MS2 gives the (001) surface of BeP2 [P41212] (8.5 Å film) (remark: doubtful: it includes the strain energy of another functional's geometry) a surface energy γ of 0.83 J/m². GGA-PBEsol gives a neutral Rh-on-La antisite in La2Rh3Co2B4 [Fmmm] (33-atom cell, from the pure elements) a formation energy E_f of 1.99 eV. optB88-vdW predicts that a two-dimensional (2D) nanosheet of ordered MoS0.5Se1.5 (remark: doubtful) has an electron affinity of 4.28 eV. HISS gives hexagonal Zr6PdSe2 [P-62m, No. 189] a calculated E_gap of 0.00 eV. HSE gives the (010) surface of MgBe2Se3 [Cc] (17.3 Å film) an average distance from each atom to its closest neighbor of 2.261 Å, a film thickness t from the outermost nuclear positions of 15.64 Å and a shortest interatomic contact of 2.133 Å. r²SCAN predicts that MoIr3Al2 [P4/mmm] has an E_form of -0.78 eV atom⁻¹. r²SCAN predicts that Ba2CuP2O8 [C2/m] (remark: not the ground state) has a largest single-site spin moment (m_max) of 0.700 μB. r2SCAN+D3(BJ) predicts that a two-dimensional (2D) nanosheet of monoclinic Mo2S2SeTe [C2/m, No. 12] (1 layer thick) (remark: doubtful) has a reciprocal of the direction-averaged inverse hole effective mass of 0.643 m₀. GAM gives a (11-20) slab of rhombohedral cadmium sulfide (CdS) [R3m, No. 160] (8.2 Å thick layer) (remark: doubtful: it includes the strain energy of another functional's geometry) a surface energy γ of 0.37 J/m². DFT-LDA gives a (001) slab of tetragonal Ba2AgO4 [I4/mmm, No. 139] (6.4 Å thick layer) a density of electronic states g(E) within roughly 0.2 eV on either side of the Fermi level of 0.735 states/eV per atom. HSE06+D3(BJ) predicts that vanadium incorporated on the Mo sublattice in rhombohedral Nb2Mo2O11 [R-3m, No. 166] (1 in every 4 substituted) has a calculated largest energy gap near the Fermi level of 2.811 eV, a calculated E_gap (HOMO-LUMO) of 0.000 eV, a total spin moment ms of the cell of 1 μB and a largest single-site spin moment (m_max) of 0.196 μB. r²SCAN predicts that B_{C} in monoclinic HfNb3CN2 [C2, No. 5] (1 in every 5 substituted) has a lattice parameter along the a axis of 6.315 Å, a lattice constant b of 8.830 Å, a c-axis lattice parameter of 4.451 Å, an average of the 6 shortest interatomic distances from the doping site of 2.236 Å and a volumetric strain based on volume per atom of 0.601 %. SG4 gives a (010) slab of monoclinic Ga5PAs3Sb [Cm, No. 8] (8.1 Å thick layer) an electron affinity of 3.90 eV. GW (G0W0@r2SCAN) gives a neutral H vacancy (site 1 of 3) in LiYB4H16 [P-42m] (44-atom cell) (remark: doubtful) a calculated largest energy gap near the Fermi level of 3.992 eV. r²SCAN gives a neutral W vacancy in NbWTi2C4 [R-3m] (32-atom cell) a mean outward relaxation of the nearest neighbours around the defect of 0.042 Å and a displacement d_max of the most displaced host atom of 0.066 Å. HSE gives CrAl2 [I41/amd] (remark: doubtful: it includes the strain energy of another functional's geometry) an E_form of -0.09 eV atom⁻¹. r²SCAN gives triclinic La2YIn3Se5S [P1, No. 1] an E_form of -1.56 eV atom⁻¹. HSE gives a (110) slab of tetragonal YZr2Zn [P4mm, No. 99] (9.3 Å thick layer) a calculated E_gap of 0.00 eV. MACE-MPA-0 (machine-learned potential) gives monoclinic FeAuSb4 [P21/c, No. 14] a mean atomic volume of 22.9 Å3/atom. r²SCAN predicts that a neutral Ir-on-Mn antisite in TaMnIrRh [I-4m2] (32-atom cell) (remark: doubtful: it relaxed to a cell whose proportions differ from the given one's by over 8%) has a density of electronic states g(E) within roughly 0.4 eV on either side of the Fermi level of 0.492 states/eV per atom, an electron spin polarization in an energy window around EF of -6.33 %, a total spin moment ms of the cell of 4.315 μB and a largest single-site spin moment (m_max) of 4.081 μB. GW (G0W0@r2SCAN) predicts that the (010) surface of Ga3NP2 [Imm2] (5.5 Å film) has a calculated direct band gap of 2.105 eV. GGA-PBEsol predicts that the (101) surface of ScTi4In5 [P4/mmm] (11.9 Å film) has a surface energy γ of 1.54 J/m². MACE-MPA-0 (machine-learned potential) gives a (100) slab of tetragonal HfNiGe2 [P4/nmm, No. 129] (3.8 Å thick layer) a surface energy γ of 1.30 J/m². r2SCAN+rVV10 gives Al_{B} in hexagonal YFeCo3B [P6/mmm, No. 191] (1 in every 6 substituted) (remark: doubtful: it includes the strain energy of another functional's geometry) a substitutional energy of 1.61 eV. rMS-RPBEl gives a (100) slab of tetragonal Cu2Ge [P4/nmm, No. 129] (9.2 Å thick layer) (remark: doubtful: it includes the strain energy of another functional's geometry) a surface energy γ of 1.16 J/m². r2SCAN+D4 gives a neutral S vacancy (site 2 of 2) in HgGa2S2Se2 [P1] (35-atom cell, from the pure elements) (remark: doubtful: it includes the strain energy of another functional's geometry) a formation energy E_f of 2.40 eV. r²SCAN predicts that the (001) surface of Ta6W5Ru [Immm] (20.3 Å film) has a work function φ of 4.83 eV. GGA-PBEsol predicts that C8N4H24BrCl [P21] has a K0 of 10 GPa. GGA-PBEsol gives cubic Cr6RuPd [Pm-3, No. 200] a mean atomic volume of 12.1 Å3/atom. r2SCAN+D3(BJ)-ATM gives rhombohedral Ti2Ta2Ru3Cu [R3m, No. 160] a density of electronic states g(E) within roughly 0.2 eV on either side of the Fermi level of 0.541 states/eV per atom. GGA-PBEsol gives a thin film exposing the (100) face of ScHfIr2 (~9 Å thick ({110} of the parent cubic lattice), outermost Ir replaced by Pt) a work function φ of 4.01 eV. DFT-LDA gives a neutral Cu-on-Al antisite in ScCu9Al2 [C2/m] (36-atom cell) a density of electronic states g(E) within roughly 0.4 eV on either side of the Fermi level of 0.460 states/eV per atom.